Calculated properties

## Al3Pu (space group R-3m), In_Al defect (site 1 of 2), 11.1% In
vdW-DF-cx results
remark: not the ground state
average DOS within approximately ±0.4 eV of the Fermi level: 1.703 states/eV per atom
near-EF spin polarization: 73.05 %
net spin magnetisation per cell: 16.11 μB
largest local spin magnetic moment μ_spin: 5.064 μB